* hexagonal Gd2O3 (P-3m1), (0001) surface, 5.8 Å film: r2SCAN+rVV10 net moment 2.80 μB/atom
* 2H-vanadium disulfide, 2D sheet, 4 layers thick: LDA (VWN) net moment 0.00 μB/atom